First-principles data

We ran DFT-r2SCAN on Mg2InY3Zn3 (space group Amm2) and found that its average distance from In to its 12 nearest neighbors is 3.140 Å.
We ran MACE-MPA-0 (machine-learned potential) on CsAlSe2 (space group No. 15) and found that its Voigt–Reuss–Hill shear modulus is 7.36 GPa, its modulus of elasticity (Hill average) is 18.89 GPa, its Poisson's ratio (Hill) is 0.283, its longitudinal sound velocity v_l (polycrystalline) is 2.567 km s⁻¹, its v_t (polycrystal) is 1.411 km s⁻¹ and its θ_D^el is 142.2 K.
We ran DFT-r2SCAN on the neutral point defect Va_Mo (site 1 of 3) in WMo5N6 (space group No. 155) (48-site supercell) and found that its density of states N(E) averaged over approximately E_F ± 0.4 eV is 0.491 states/eV per atom.
When Ag2Cu5 (space group R-3m) is calculated with DFT-PBEsol, the bulk modulus B_0 is 147 GPa.
When the point defect Zn_Ge in C11b molybdenum digermanide (substitution level 1/18) is calculated with r2SCAN+rVV10 (remark: doubtful: the average over energy may be far from the value at the Fermi level itself, and can even change the other way), the density of states N(E) averaged over approximately E_F ± 0.4 eV is 0.292 states/eV per atom.
We ran DFT-HSE06 on the point defect Bi_Te (site 4 of 5) in ordered Hg0.6Zn0.4Te (space group No. 8) (substitution level 1/15) and found that its substitution energy E_sub is 1.93 eV.
When the (100) surface of LaRhNiAl2 (space group P4/nmm) (6.4 Å film) is calculated with r2SCAN+rVV10, the surface energy is 1.68 J m⁻².
When K2AuAgO4 (space group No. 38) is calculated with DFT-PBEsol (remark: doubtful), the harmonic mean of the directional hole effective masses is 2.522 m_e.
When As substituting for Sb in Sc2SbSe (space group P-6m2) (1 in 12) is calculated with TASK, the density of states N(E) averaged over approximately E_F ± 0.4 eV is 0.408 states/eV per atom.
When the (100) surface of Pd8AuZn2 (space group C2/m) (13.1 Å film) is calculated with HISS, the density of states N(E) averaged over approximately E_F ± 0.2 eV is 0.436 states/eV per atom.
When InAlS2 (space group Pnma) is calculated with DFT-HSE06, the calculated bandgap energy is 1.36 eV.
When orthorhombic LuFeO3 (space group Pnma) is calculated with DFT-PBEsol (remark: doubtful), the formation energy is -2.43 eV per atom.
We ran DFT-PBEsol on the (101) surface of Hf4FeGa (space group P4/mcc) (8.3 Å film) and found that its surface energy is 2.07 J m⁻².
We ran DFT-r2SCAN on the neutral point defect Ge_Ta (6-fold site) in Ti3Ta3Ge4 (space group No. 5) (30-site supercell) and found that its density of states N(E) averaged over approximately E_F ± 0.4 eV is 0.439 states/eV per atom.
We ran DFT-HSE06 on the neutral point defect Va_Ti (next to 8 Mo and 6 Ti) in TiMo (space group No. 59) (Ti-rich limit, 32-atom supercell) (remark: doubtful: it includes the strain energy of another functional's geometry) and found that its E_f is 4.41 eV.
We ran HISS on the TiIr2RhAl4(11-20) surface (space group No. 166) (8.5 Å thick) (remark: not the ground state; doubtful) and found that its largest on-site spin moment is 0.863 μ_B.
We ran PBEsol+D3(BJ) on the point defect Te_Se in ordered GeS1.5Se0.5 (space group No. 8) (substitution level 1/6) and found that its calculated largest eigenvalue gap in the neighborhood of the Fermi level is 1.351 eV and its calculated occupied-unoccupied gap is 1.351 eV.
We ran DFT-PBEsol on the NiAuSn4(101) surface (space group No. 123) (11.2 Å thick) (remark: doubtful) and found that its density of states N(E) averaged over approximately E_F ± 0.2 eV is 0.473 states/eV per atom.
We ran DFT-PBEsol on BaScAs (space group P4/nmm) and found that its volume is 31.8 Å3/atom.
We ran DFT (LDA) on a neutral Te vacancy (next to 1 Mo and 2 V) in Mo3VS4Te4 (space group Imm2) (24-atom cell, from the pure elements) (remark: doubtful: it includes the strain energy of another functional's geometry) and found that its E_f is 2.49 eV.
We ran DFT (LDA) on the point defect Cd_Al (next to 5 Al, 8 Cu and 1 Zr) in ZrCu7Al5 (space group No. 8) (substitution level 1/10) (remark: doubtful: it includes the strain energy of another functional's geometry) and found that its substitution energy E_sub is 0.97 eV.
When AgCu7 (space group No. 65) is calculated with DFT-PBEsol, the density of states N(E) averaged over approximately E_F ± 0.4 eV is 0.294 states/eV per atom.
When ZrGe2 (space group P6222) is calculated with TPSS (remark: doubtful: it includes the strain energy of another functional's geometry), the formation energy is -0.63 eV per atom.
When BaAgZn2 (space group R-3m) is calculated with MACE-MPA-0 (machine-learned potential), the Voigt–Reuss–Hill shear modulus is 13.78 GPa, the modulus of elasticity (Hill average) is 36.42 GPa, the C11 is 68.30 GPa, the C12 is 31.33 GPa, the C13 is 16.47 GPa and the C33 is 49.51 GPa.